Calculated properties

At the optB86b-vdW level, SrZrTi2O7 in C2 (remark: doubtful) shows a hole effective mass (harmonic mean over directions) of 3.359 mₑ.

At the rev-vdW-DF2 level, AgO$_7$S$_2$Ta in Cmcm, No. 63 (+0.8% biaxial strain in the (100) plane) shows a hole effective mass (harmonic mean over directions) of 3.919 mₑ, a strain-induced change in total energy of 0.525 meV per atom and an average of the two in-plane principal stresses (tension taken as positive) of 0.985 GPa.

At the r²SCAN+D3(BJ)-ATM level, C7H4I2Se in P21/m (remark: doubtful) shows a hole effective mass (harmonic mean over directions) of 1.502 mₑ.

At the mBJ level, AlBNP in C2/m, No. 12 shows a hole effective mass (harmonic mean over directions) of 0.820 mₑ.

According to AM05+U, Cs$_2$NiPdRb$_2$Se$_4$ in Pmm2, No. 25 has a hole effective mass (harmonic mean over directions) of 1.105 mₑ.

According to LAK, Ca$_3$O$_6$Se in R$\bar{3}$, No. 148 has a hole effective mass (harmonic mean over directions) of 2.394 mₑ.

According to rMS-RPBEl, SSeSi in P2$_1$/c, No. 14 (-2% uniaxial strain along [001]) has a hole effective mass (harmonic mean over directions) of 1.531 mₑ.

According to LDA, PbS$_2$Se$_2$Zn$_3$ in Pmm2, No. 25 has a hole effective mass (harmonic mean over directions) of 0.327 mₑ.

At the PBEsol level, AgBiCuK$_4$Sb in Cm, No. 8 (+1.5% uniaxial strain along [001]) shows a hole effective mass (harmonic mean over directions) of 1.272 mₑ, a strain-induced change in total energy of 0.352 meV per atom and an axial stress under uniaxial loading (tensile positive) of 0.257 GPa.

According to r²SCAN+rVV10, ordered Sc$_{0.4}$Al$_{0.4}$Ga$_{0.2}$N in R$\bar{3}$m, No. 166 has a hole effective mass (harmonic mean over directions) of 0.681 mₑ.

At the PBEsol+U level, ZnGa2S2TeSe in P1 shows a hole effective mass (harmonic mean over directions) of 0.319 mₑ.

According to BEEF-vdW, ordered AuBTe$_{0.25}$S$_{0.25}$Se$_{1.5}$ in P1, No. 1 has a hole effective mass (harmonic mean over directions) of 0.378 mₑ.